First-principles data

With r2SCAN, we obtain for Cu$_4$Pt$_4$Pd [I4/mmm] a CIELAB lightness L* of 84, a CIELAB a* of 3, a CIELAB b* (+ yellow, − blue) of 6 and a C* value in CIELAB color space of 7. Calculations on ZrFeSr$_2$O$_6$ [P4/mmm] with r²SCAN+U yield a CIELAB lightness L* of 47, a CIELAB a* of 2, a CIELAB b* (+ yellow, − blue) of -11 and a C* value in CIELAB color space of 12. With r2SCAN, we obtain for IrY$_6$Se$_3$S$_2$ [C2/m] a CIELAB lightness L* of 59, a CIELAB a* of 6, a CIELAB b* (+ yellow, − blue) of 7 and a C* value in CIELAB color space of 9. With r2SCAN, we obtain for Ba3Mg4Zn4 [Immm] a CIELAB lightness L* of 88, a CIELAB a* of -4, a CIELAB b* (+ yellow, − blue) of 3 and a C* value in CIELAB color space of 5. Calculations on Zn$_2$ZrGe$_2$ [Cmcm] with r2SCAN yield a CIELAB lightness L* of 82, a CIELAB a* of -1, a CIELAB b* (+ yellow, − blue) of 1 and a C* value in CIELAB color space of 2. With r2SCAN, we obtain for Ga$_8$Pd$_3$Mg$_3$ [Immm] a CIELAB lightness L* of 84, a CIELAB a* of 1, a CIELAB b* (+ yellow, − blue) of 0.00 and a C* value in CIELAB color space of 1. Calculations on Pd$_4$SrP$_2$ [Cmmm] with r2SCAN yield a CIELAB lightness L* of 76, a CIELAB a* of 1, a CIELAB b* (+ yellow, − blue) of 6 and a C* value in CIELAB color space of 6. Calculations on Nb2IrPd2 [Immm] with r2SCAN yield a CIELAB lightness L* of 80, a CIELAB a* of 2, a CIELAB b* (+ yellow, − blue) of 1 and a C* value in CIELAB color space of 2. With r2SCAN, we obtain for Ba2AuIn2 [Amm2] a CIELAB lightness L* of 74, a CIELAB a* of 1, a CIELAB b* (+ yellow, − blue) of 4 and a C* value in CIELAB color space of 4. With r2SCAN, we obtain for Co$_2$MgLa$_5$ [Immm] a CIELAB lightness L* of 80, a CIELAB a* of 1, a CIELAB b* (+ yellow, − blue) of 0.00 and a C* value in CIELAB color space of 1. Calculations on YbCeSe$_3$ [Cmcm] with r²SCAN+rVV10 yield a CIELAB lightness L* of 58, a CIELAB a* of 0.00, a CIELAB b* (+ yellow, − blue) of 2 and a C* value in CIELAB color space of 2. Calculations on CuPt$_6$Y$_2$B [R-3m] with r2SCAN yield a CIELAB lightness L* of 81, a CIELAB a* of -4, a CIELAB b* (+ yellow, − blue) of 5 and a C* value in CIELAB color space of 6. Calculations on Zr$_3$MgAs$_4$ [Cmmm] with r2SCAN yield a CIELAB lightness L* of 69, a CIELAB a* of 6, a CIELAB b* (+ yellow, − blue) of 7 and a C* value in CIELAB color space of 9. Calculations on Zr$_3$Hf$_4$N$_8$ [C2/m] with r2SCAN yield a CIELAB lightness L* of 69, a CIELAB a* of 22, a CIELAB b* (+ yellow, − blue) of 46 and a C* value in CIELAB color space of 51. Calculations on cubic CsHgCl3 [Pm-3m] with r²SCAN+rVV10 yield a CIELAB lightness L* of 44, a CIELAB a* of 0.00, a CIELAB b* (+ yellow, − blue) of -1 and a C* value in CIELAB color space of 2. Calculations on PtFeMn$_2$ [I-4m2] with r2SCAN yield a CIELAB lightness L* of 79, a CIELAB a* of -2, a CIELAB b* (+ yellow, − blue) of -2 and a C* value in CIELAB color space of 3. With r2SCAN, we obtain for Nb5Pd4As4 [I4/m] a CIELAB lightness L* of 76, a CIELAB a* of -1, a CIELAB b* (+ yellow, − blue) of 1 and a C* value in CIELAB color space of 1. Calculations on La3Pt8Ge [R3m] with r2SCAN yield a CIELAB lightness L* of 78, a CIELAB a* of -1, a CIELAB b* (+ yellow, − blue) of 1 and a C* value in CIELAB color space of 2. Calculations on Sn$_5$PdAs$_4$ [I4/mmm] with r2SCAN yield a CIELAB lightness L* of 88, a CIELAB a* of -1, a CIELAB b* (+ yellow, − blue) of -2 and a C* value in CIELAB color space of 2. With r2SCAN, we obtain for Rh$_5$Ti$_4$Zr [P4/mmm] a CIELAB lightness L* of 72, a CIELAB a* of 5, a CIELAB b* (+ yellow, − blue) of -2 and a C* value in CIELAB color space of 6. With r2SCAN, we obtain for Al$_3$Ir$_2$Ca [Cmcm] a CIELAB lightness L* of 76, a CIELAB a* of 6, a CIELAB b* (+ yellow, − blue) of 11 and a C* value in CIELAB color space of 12. With r²SCAN+rVV10, we obtain for Y$_8$Si$_3$AsTe$_3$ [R-3m] a CIELAB lightness L* of 66, a CIELAB a* of 6, a CIELAB b* (+ yellow, − blue) of 2 and a C* value in CIELAB color space of 6. Calculations on YBa$_3$B$_{24}$ [P4/mmm] with r2SCAN yield a CIELAB lightness L* of 58, a CIELAB a* of -2, a CIELAB b* (+ yellow, − blue) of -6 and a C* value in CIELAB color space of 6. With r2SCAN, we obtain for RhNb [Pmma] a CIELAB lightness L* of 82, a CIELAB a* of 0.00, a CIELAB b* (+ yellow, − blue) of 1 and a C* value in CIELAB color space of 1.